Simulation summary

Bismuth substituting for molybdenum (site 2 of 2) in TiMo2S6 (space group Cm) (site fraction 1/6) was studied in DFT-LDA, where its density of states within about 0.4 eV of the Fermi energy equals 0.419 states/eV per atom. Within SCAN+rVV10, the (11-20) surface of MgVN2 (space group R-3m) (4.3 Å film) is found to have a magnetization M of 0.08 Bohr magnetons per atom. Within BEEF-vdW, MgV6P4 (space group P-6m2) is found to have a density of states within about 0.4 eV of the Fermi energy of 0.858 states/eV per atom. Within HSE06 hybrid DFT, TiRuO3 (space group R-3) is found to have a calculated max. energy gap near EF of 1.607 eV and a calculated E_LUMO − E_HOMO of 1.607 eV. Within PET-OMat-S+D3(BJ) (machine-learned potential), a neutral Cd vacancy (site 2 of 4) in Cd4Hg3S6Se (space group R3m) (42-atom cell, from the pure elements) is found to have a formation energy E_f of 3.77 eV. A sheet of TaSnS4 (space group P21/m) (1 layer) was studied in rVV10 (remark: doubtful), where its density of states within about 0.2 eV of the Fermi energy equals 0.239 states/eV per atom. CrB4 (space group Pnnm) was studied in DFT (PBEsol), where its enthalpy of formation equals -0.35 eV per atom. Within rVV10, Bi2Te3 (space group Pnma) (remark: doubtful) is found to have an average electron effective mass of 0.10 m_0. Measurements on Bi2Te3 (tetradymite, R-3m) find an electron mass of 0.58 m_e (density-of-states). Bismuth substituting for zirconium (site 1 of 2) in Zr3TiO8 (space group Cmmm) (site fraction 1/6) was studied in r2SCAN+D3(BJ)-ATM (remark: doubtful), where its net spin magnetic moment per cell equals 0.500 μB and its maximum site-projected spin moment equals 0.081 μB. Within HSE06 hybrid DFT, the (100) surface of Sr4BiTe2Br (space group I4/mmm) (6.6 Å film) is found to have an electron affinity (EA) of 2.16 eV. Ba3Ga2Si4 (space group C2/m) was studied in DFT-LDA, where its calculated energy band gap equals 0.00 eV. Hf3TiTe8 (space group R-3m) was studied in MS-B86bl, where its density of states within about 0.4 eV of the Fermi energy equals 0.292 states/eV per atom.